DFT results

Zr_Si–Zr_Si in quartz (silica) (space group P3221, trigonal) (charge -1, spin 1/2, about C1 symmetry, nucleus: Si with 4 O at 1.58 to 1.63 Å, 5.15 Å from the atom with the most spin) was studied in HSE (remark: a lower, rearranged state exists; the isotropic part lacks core polarization), where its ²⁹Si HFC A_xx (principal value of smallest magnitude) equals -8.78 MHz, its intermediate-magnitude principal value of the ²⁹Si hyperfine tensor equals -8.92 MHz and its ²⁹Si principal hyperfine coupling constant of largest magnitude equals -11.2 MHz.
Bi_Si–V_Si in diamond cubic silicon (charge +1, spin 1, about Cs symmetry, nucleus: Si with 4 Si at 2.35 to 2.36 Å, 5.89 Å from the atom with the most spin, mean of 2 alike) was studied in HSE (remark: the ground state is unsure; the isotropic part lacks core polarization), where its ²⁹Si HFC A_xx (principal value of smallest magnitude) equals -4.17 MHz, its intermediate-magnitude principal value of the ²⁹Si hyperfine tensor equals -4.25 MHz and its ²⁹Si principal hyperfine coupling constant of largest magnitude equals -6.87 MHz.
Within HSE, Mg_Si–O_i in 4H-silicon carbide (4H polytype, charge -1, spin 1/2, on the quasi-cubic site of Si, about Cs symmetry, nucleus: Si with 4 C at 1.81 to 1.88 Å, 1.81 Å from the atom with the most spin, mean of 2 alike) (remark: the isotropic part lacks core polarization) is found to have a ²⁹Si HFC A_xx (principal value of smallest magnitude) of 30.9 MHz, an intermediate-magnitude principal value of the ²⁹Si hyperfine tensor of 32.0 MHz and a ²⁹Si principal hyperfine coupling constant of largest magnitude of 33.9 MHz.
B_Si–Ti_Si in β-silicon nitride (charge 0, spin 1/2, about Cs symmetry, nucleus: Si with 4 N at 1.73 to 1.76 Å, 3.21 Å from the atom with the most spin, mean of 2 alike) was studied in HSE (remark: the isotropic part lacks core polarization), where its ²⁹Si HFC A_xx (principal value of smallest magnitude) equals 3.75 MHz, its intermediate-magnitude principal value of the ²⁹Si hyperfine tensor equals 5.35 MHz and its ²⁹Si principal hyperfine coupling constant of largest magnitude equals 5.51 MHz.